Simulation summary

Compound  Space group  System  Method  Remark  Top optical phonon [cm⁻¹]
Ba-Cu-Al compound Ba2CuAl  R3m  -  PET-OMat-S (machine-learned potential)  without LO-TO splitting  207
scandium ruthenium phosphide (ScRu2P2)  I4/mmm  -  DFT-PBEsol  without LO-TO splitting  516
In2GeS  R-3m  on the lattice of In2SiS  PET-MAD-S 1.6 (machine-learned potential)  without LO-TO splitting  181
Hf2Ta2GeSi  P4mm  -  DFT-r2SCAN  without LO-TO splitting  386